| Formula | Symmetry | System | Functional | Remark | Result | measured |
|---|---|---|---|---|---|---|
| chalcopyrite AgGaS2 | I-42d | Fe substituting for Ga, 1 in 8 | DFT-r2SCAN | - | unit cell dimension a 5.744 Å; lattice parameter c 10.41 Å; average distance from the impurity site to the 4 nearest atoms 2.276 Å; relative change in mean atomic volume -0.218 % | - |
| In4Se3S2 | C2/m, No. 12 | - | DFT-r2SCAN | - | unit cell dimension a 13.40 Å; lattice parameter b 3.941 Å; lattice parameter c 9.855 Å | - |
| Sn2Ti2Sc2O | I4/mmm, No. 139 | oxygen-site chlorine, sublattice concentration 1/5 | DFT-r2SCAN | - | near-Fermi-level density of states (DOS, window half-width ≈ 0.4 eV) 0.812 states/eV per atom | - |
| ZrNb2CN2 | P-3m1 | (10-10) surface, 8.2 Å film | DFT-HSE06 | - | work function Φ 4.02 eV | - |
| Al2GaY8 | P-1, No. 2 | neutral gallium interstitial, relative to the pure elements, supercell of 33 atoms | BEEF-vdW | doubtful: it includes the strain energy of another functional's geometry | ΔEf -0.54 eV | - |
| Ba2AuP | - | (110) film, about 8 Å thick (on the ordered crystal's own axes), with Sb for the outermost P | DFT (LDA) | doubtful | work function Φ 3.35 eV | - |
| Zn4MgO5 | Immm, No. 71 | zinc-site cadmium (site 1 of 2), sublattice concentration 1/20 | optB88-vdW | doubtful: it includes the strain energy of another functional's geometry | substitutional energy 1.05 eV | - |
| Ti3V2N4 | C2/m | - | HSE12s | - | near-Fermi-level density of states (DOS, window half-width ≈ 0.2 eV) 0.178 states/eV per atom | - |
| Ga3Al5P8 | R3m | Zn substituting for Ga (site 1 of 3), 1 in 9 | DFT-HSE06 | - | calculated widest band gap in the vicinity of the Fermi level 1.989 eV; calculated occupied-unoccupied gap 0.000 eV | - |
| AuCu2SiS4 | I-42m | (100) surface, 8.0 Å film | r2SCAN+SOC | - | near-Fermi-level density of states (DOS, window half-width ≈ 0.2 eV) 0.580 states/eV per atom | - |
| D019 Ir3W | - | iridium-site copper, sublattice concentration 1/18 | r2SCAN+SOC | - | near-Fermi-level density of states (DOS, window half-width ≈ 0.4 eV) 0.556 states/eV per atom | - |
| KAlTe2 | C2/c | - | DFT-HSE06 | - | bulk elastic modulus 12 GPa | - |
| Nb3TaHf2C6 | P-3m1, No. 164 | neutral niobium vacancy (site 1 of 2), relative to the pure elements, supercell of 36 atoms | PET-OMat-S (machine-learned potential) | - | ΔEf 5.26 eV | - |
| Ag3Ni2La | P6/mmm, No. 191 | nickel-site manganese, sublattice concentration 1/12 | DFT-r2SCAN | - | near-Fermi-level density of states (DOS, window half-width ≈ 0.4 eV) 0.528 states/eV per atom; spin polarisation in the vicinity of the Fermi level -6.29 %; total magnetic moment per cell 4.481 μB; max. atomic spin moment ms 4.145 μB | - |
| Ba4SiGe | R-3m, No. 166 | - | PET-MAD-S 1.6 (machine-learned potential) | - | average volume per atom 42.5 Å³ per atom | - |
| Ca3CoIn3Sn2 | P-62m | neutral In-on-Ca antisite, 27-atom cell | DFT-HSE06 | - | near-Fermi-level density of states (DOS, window half-width ≈ 0.4 eV) 0.212 states/eV per atom | - |
| CaTi2O4-type Al2MgO4 | - | - | MS-PBEl | - | calculated widest band gap in the vicinity of the Fermi level 5.890 eV; calculated occupied-unoccupied gap 5.890 eV | - |
| BiTaO4 | Pnc2 | - | DFT-HSE06 | - | calculated widest band gap in the vicinity of the Fermi level 4.482 eV; calculated occupied-unoccupied gap 4.482 eV | BiTaO4 (phase not stated): band gap = 2.6 eV |
| Pd5Te | C2/m | (110) surface, 9.2 Å film | r2SCAN+rVV10 | doubtful: it includes the strain energy of another functional's geometry | E_surf 1.37 J m-2 | - |
| Y6GaTe5 | C2/m | - | PET-OMat-S (machine-learned potential) | - | bulk elastic modulus 54 GPa | - |
| CoNiW2P4 | P-3m1 | - | revTPSS | - | near-Fermi-level density of states (DOS, window half-width ≈ 0.4 eV) 0.321 states/eV per atom | - |
| TaO2 | P21/c | (010) surface, 7.2 Å film | optB88-vdW | - | EA 4.13 eV | - |
| Ni2PtFeMn2 | P4mm, No. 99 | - | DFT-PBEsol | - | wavenumber of the lowest-lying optical phonon at the Brillouin zone centre (negative if imaginary) 85.27 cm-1 | - |
| RhPoBr | C2/m, No. 12 | ultrathin sheet, layer number N = 1 | rVV10 | - | formation enthalpy -0.32 eV per atom | - |